Crystal & Method & Remark & Result \\
\hline
interstitial C inside the layer in free-standing monolayer 2H-MoS2 & rev-vdW-DF2 & the same atoms are lower as another defect; not checked against measurements & formation energy when neutral (from graphite) 4.70 eV \\
an adatom of O on free-standing monolayer WS2 (2H) under 2% biaxial compression & rev-vdW-DF2 & not checked against measurements & E_form (neutral, from O2 gas) -0.39 eV \\
Mo on W's site beside a vacancy of Se in free-standing monolayer 2H-WSe2 & rev-vdW-DF2 & not checked against measurements & formation energy when neutral (from bcc Mo, bcc W and solid Se) 2.33 eV \\